Simulation summary

| Formula | Space group | Case | Theory | Strongest infrared line between 60 and 160 cm⁻¹ [cm⁻¹] | Strength of the strongest infrared line between 60 and 160 cm⁻¹ [km/mol per formula unit] | Strength per volume of all the infrared lines between 60 and 160 cm⁻¹ [km/mol per Å³] | Share of the strongest infrared line between 60 and 160 cm⁻¹ in the strength of all [%] | Highest vibration at Γ, without the longitudinal shift [cm⁻¹] |
|---|---|---|---|---|---|---|---|---|
| Li3Al3(BO3)4 | #220 | window: 60 160 | PBEsol | 129 | 38 | 0.17 | 0.0 | 1389 |